DFT results

rhombohedral RbHoO₂ in No. 166 (300 K) was studied in r2SCAN, where its phonon frequency at which cumulative κ_lat reaches 50% of the total equals 84 cm-1 and its phonon frequency at which cumulative κ_lat reaches 90% of the total equals 156 cm-1.
orthorhombic BaCr₂S₄ in No. 59 (300 K) was studied in r2SCAN, where its cutoff frequency for 50% of the phonon heat transport in 100 nm grains equals 107 cm-1 and its cutoff frequency for 90% of the phonon heat transport in 100 nm grains equals 203 cm-1.
Within r²SCAN + spin-orbit coupling, orthorhombic germanium(IV) selenide (GeSe₂) in No. 43 (remark: The holes are so heavy that they may hop rather than move in bands, which the calculation assumes) is found to have an undoped electrical conductivity over relaxation time along the a axis at 900 K of 0.00019 ×10¹⁸ per Ω m s, an intrinsic b-axis conductivity per unit relaxation time (σ_b/τ) at T = 900 K of 0.00013 ×10¹⁸ per Ω m s and an intrinsic c-axis conductivity normalised by the relaxation time τ at 900 K of 0.00011 ×10¹⁸ per Ω m s.
Within r²SCAN+rVV10, orthorhombic ordered Mg₀.₅Hg₀.₅Te in No. 31 (300 K) is found to have a cutoff frequency for 50% of the phonon heat transport in 100 nm grains of 39 cm-1 and a cutoff frequency for 90% of the phonon heat transport in 100 nm grains of 78 cm-1.